the aqueous cleavage of the Si-N bond of Si(NHSiH3)2(OH)-NHSiH3 (a cluster model of silicon nitride) by water (helped by HF), 3 further explicit waters, etchant at 1 mol/L, associative path; LC-ωPBE-D3(BJ)/SMD//B3LYP-D4 (remark: this method missed its lab check); relative Gibbs energy of the pre-reactive complex (25 °C, separated reactants as zero): 24.6 kJ mol⁻¹; activation free energy from the separated reactants to the first transition state (Si–O bond formation) at 25 °C: 65.2 kJ mol⁻¹; G$_{rel}$ of the intermediate (adduct, 25 °C, separated reactants as reference): 48.5 kJ mol⁻¹; relative free energy of the product complex (PC) at 25 °C, with the sum of the isolated reactants set to zero: -21.5 kJ mol⁻¹
*Ti(NH$_{3}$)Cl$_{2}$ → *Ti(NH$_{2}$)Cl$_{2}$ + *H on the N/Ti-terminated TiN(100) facet; harmonic transition-state theory on RPBE//rev-vdW-DF2; base-10 logarithm of the forward reaction rate constant in s⁻¹ at 200 °C: 3.8; base-10 logarithm of the forward reaction rate constant in s⁻¹ at 300 °C: 5.2; base-10 logarithm of the forward reaction rate constant in s⁻¹ at 400 °C: 6.2; base-10 logarithm of the per-site reverse rate constant in s⁻¹ at 300 °C and unit coverages: 2.9
bare monoclinic ZrO2(-111), Si atom (in C3H9Si; bonded to 3 C, and to O of the surface) of the adsorbed product of the step SiMe3(NMe2) → SiMe3* + NMe2*, coverage 0.75 per nm²; r²SCAN on r²SCAN+rVV10 geometries (remark: the product may have lower forms); ground-state partial charge on Si from Bader analysis: 2.90 e; Bader atomic charge q(Si) in the core-hole final state, hole charge counted: 2.23 e; core-hole-induced increase in the adsorbate's Bader electron count (overestimates CT): 0.25
BCl* → B* + Cl* on Rh(111); r²SCAN+rVV10//rev-vdW-DF2 (remark: the same calculation in rev-vdW-DF2 missed its lab check; the slab's lower magnetic state isn't used); transition-state energy relative to the adsorbed reactant: 0.96 eV